First-principles data

According to RPBE, the (110) TaWMnSi₆ surface in I4mm (slab: large) has an energy of hydrogen adsorption with the revised Perdew–Burke–Ernzerhof (RPBE) functional of -0.29 eV.

According to r2SCAN+rVV10, the V_Bi⁰ defect in BaBi₂S₄ in R3̄m has a M_tot(with vacancy) − M_tot(pristine) of 1 Bohr magnetons.

According to r²SCAN, MnAl₂Si in P6₃/mmc has an enthalpy of formation of -0.19 eV per atom.

According to G0W0 from r2SCAN, PbCdTeO₆ in P312 has a computed G0W0 band gap of 2.44 eV.